First-principles data

compound & symmetry & system & functional & remark & result \\
\hline
Ti$_{2}$Hf$_{2}$Se$_{5}$Te$_{3}$ & Pm, No. 6 & two-dimensional (2D) nanosheet, 1 layer & HSE06+D3(BJ) & - & work function φ 4.92 eV \\
AlCa$_{2}$Sr & P4mm, No. 99 & - & r2SCAN-L & doubtful: it includes the strain energy of another functional's geometry & formation energy from the elements -0.09 eV per atom \\
SrAlVO5 & C2/c & neutral V-on-Sr antisite, 32-atom cell & PBEsol & - & theoretical ε(lowest unoccupied) − ε(highest occupied) 0.000 eV \\
Al$_{3}$Rh$_{2}$Ti(110) surface & P4/mmm, No. 123 & 8.3 Å film & PBEsol & - & density of states N(E) averaged over approximately E$_{F}$ ± 0.2 eV 0.657 states/eV per atom \\
silicon & P222$_{1}$, No. 17 & - & r2SCAN & - & a 5.422 Å; b 12.96 Å; cell length c 5.316 Å \\
GaCa$_{5}$Ge$_{2}$ & I4/mcm, No. 140 & Sb dopant on a Ge site, 1 in 8 & r2SCAN & - & energy of substitution -0.75 eV \\
ZnCuScMg(110) surface & F$\bar{4}$3m, No. 216 & 9.0 Å film & PBEsol & - & γ$_{surf}$ 1.33 J/m² \\
TiZr$_{2}$Hf$_{3}$N$_{6}$ & P$\bar{3}$m1, No. 164 & S dopant on a N site (site 2 of 3), 1 in 24 & r2SCAN & doubtful & energy of substitution 2.65 eV \\
Bi$_{4}$Ti(001) surface & C2/c, No. 15 & 4.5 Å film & HSE06 & doubtful: it includes the strain energy of another functional's geometry & γ$_{surf}$ 0.43 J/m² \\
ScPd5Zn4 & P4/mmm & (110) surface, 4.5 Å film & HSE06 & - & work function φ 4.11 eV \\
CaBa$_{2}$S$_{3}$ & P$\bar{3}$m1, No. 164 & P dopant on a S site (next to 3 Ba and 3 Ca), 1 in 12 & HSE06 & - & theoretical ε(lowest unoccupied) − ε(highest occupied) 1.254 eV; cell spin magnetic moment 1 Bohr magnetons; highest spin moment of any atom 0.319 Bohr magnetons \\
alpha-PdTi & - & Au dopant on a Pd site, 1 in 16 & r2SCAN+SOC & - & density of states N(E) averaged over approximately E$_{F}$ ± 0.4 eV 1.064 states/eV per atom \\
Pt$_{6}$FeV$_{2}$(10$\bar{1}$0) surface & P$\bar{6}$2m, No. 189 & 6.4 Å film & HSE06 & not the ground state & density of states N(E) averaged over approximately E$_{F}$ ± 0.2 eV 0.432 states/eV per atom; spin polarization P close to the Fermi level 0.13 %; highest spin moment of any atom 3.678 Bohr magnetons \\
AlGa$_{2}$InSb$_{4}$ & Amm2, No. 38 & neutral Sb vacancy defect (next to 1 Al, 2 Ga and 1 In), 32-atom cell, from the pure elements & OFR2 & doubtful: it includes the strain energy of another functional's geometry & defect formation energy 2.70 eV \\
Ba2CaB2Se3S3 & P1 & - & r2SCAN-L & - & theoretical band gap 2.16 eV \\
Al$_{6}$CuTi & P4/mmm, No. 123 & W dopant on a Ti site, 1 in 4 & MACE-MPA-0 (machine-learned potential) & - & energy of substitution 1.29 eV \\